HSE06 predicts that Cu2 Sn2 Zr1 (#139) has an elastic stiffness c33 of 134.3 GPa, an elastic stiffness c44 of 12.44 GPa and a ν (Hill average) of 0.447. PBEsol predicts that Nb1 Si2 Ta2 Zr1 (#107) has an elastic stiffness c33 of 372.7 GPa, an elastic stiffness c44 of 77.89 GPa and a ν (Hill average) of 0.313. PBEsol gives N4 Nb1 Ti1 V2 (#156) an elastic stiffness c33 of 628.5 GPa, an elastic stiffness c44 of 112.9 GPa and a ν (Hill average) of 0.363. PBEsol predicts that Ga6 N8 Sn1 Zn1 (#111) has an elastic stiffness c33 of 238.3 GPa, an elastic stiffness c44 of 131.4 GPa, a ν (Hill average) of 0.278, a polycrystalline longitudinal sound velocity of 6.917 km s⁻¹, a vt (polycrystal) of 3.836 km s⁻¹ and a Debye temperature (elastic) of 557.3 K. PBEsol gives HfTaCS (P-6m2) an elastic stiffness c33 of 362.8 GPa, an elastic stiffness c44 of 156.8 GPa, a ν (Hill average) of 0.244, a polycrystalline longitudinal sound velocity of 5.612 km s⁻¹, a vt (polycrystal) of 3.266 km s⁻¹ and a Debye temperature (elastic) of 449.6 K. PBEsol predicts that La1 Sb1 Sn2 (#123) has an elastic stiffness c33 of 81.09 GPa, an elastic stiffness c44 of 27.72 GPa, a ν (Hill average) of 0.316, a polycrystalline longitudinal sound velocity of 3.568 km s⁻¹, a vt (polycrystal) of 1.852 km s⁻¹ and a Debye temperature (elastic) of 206.4 K. PBEsol predicts that Hf1 N1 Nb2 (#129) has an elastic stiffness c33 of 327.3 GPa, an elastic stiffness c44 of 50.79 GPa, a ν (Hill average) of 0.359, a polycrystalline longitudinal sound velocity of 5.291 km s⁻¹, a vt (polycrystal) of 2.484 km s⁻¹ and a Debye temperature (elastic) of 339.5 K. PBEsol predicts that Ba2 O6 Ta1 Zr1 (#123) has an elastic stiffness c33 of 349.6 GPa, an elastic stiffness c44 of 74.99 GPa, a ν (Hill average) of 0.277, a polycrystalline longitudinal sound velocity of 6.290 km s⁻¹, a vt (polycrystal) of 3.495 km s⁻¹ and a Debye temperature (elastic) of 480.3 K.